Simulation summary

La3FeGa3Ge2 (space group P-62m) was studied in r2SCAN meta-GGA, where its electronic density of states near the Fermi level (within about 0.2 eV) equals 0.431 states/eV per atom. Within DFT (PBEsol), a neutral Pd-on-Al antisite defect (13-fold site) in rhombohedral LaRuPd<sub>2</sub>Al<sub>4</sub> (space group No. 166) (pure-element reservoirs, 32-atom supercell) is found to have a formation energy of 1.24 eV.